DFT results

compound; case; functional; minimum Cu–N distance between central atom and ligand [angstrom]; longest Cu–N distance from the central atom to a ligand [angstrom]; narrowest N–Cu–N angle [deg]; ∠(N–Cu–N)_max [deg]
gaseous Cu(nacnac)(NCMe); name: (acetonitrile)(N,N'-dimethyl-2,4-pentanediiminato)copper; ωB97X-D3(BJ); 1.916; 1.964; 101; 152